Crystal & Case & Functional & Remark & Result \\
\hline
reaction in which H$_{2}$O$_{2}$ oxidizes the Si-Si bond of the silicon model cluster SiF$_{3}$-SiH$_{2}$F in water & explicit solvation by 3 extra waters, 1 molar etchant, oxidation in more than one elementary step & DLPNO-CCSD(T)/CBS//B3LYP-D4 plus ωB97M-V/SMD solvation & this method missed its lab check; the change with temperature is unreliable & base-10 logarithm of the per-bond Eyring rate in s⁻¹ at 80 °C and an etchant concentration of 1 mol L⁻¹ 4.7 \\
decomposition of surface-bound H$_{2}$O to surface-bound OH and H on Rh(211) with 7.5 coadsorbed O atoms per nm² & slab cell with a surface area of 1.07 nm² & r²SCAN+rVV10//rev-vdW-DF2 & the same calculation in rev-vdW-DF2 missed its lab check on clean surfaces' barriers; the slab's lower magnetic state isn't used & intrinsic activation energy of the surface step, from the adsorbed reactant 1.16 eV; reverse E$_{a}$ relative to isolated adsorbed products 1.12 eV; transition-state energy referenced to the vapor-phase reactant 0.48 eV; difference in gas-referenced transition-state energy between the covered and clean surfaces (covered − clean) 0.62 eV \\